ordered Ta0.5Nb0.5Ru2Co (P4/mmm), neutral Co on the Ru site, 32-atom supercell, elemental reference states | HSE06 hybrid DFT (remark: doubtful: it includes the strain energy of another functional's geometry) | E_f 0.91 eV
In2Sb2SeTe5 (Cm), neutral In interstitial, 30-atom cell, from the pure elements | PET-MAD-S 1.6 (machine-learned potential) (remark: doubtful: it includes the strain energy of another functional's geometry) | E_f 0.30 eV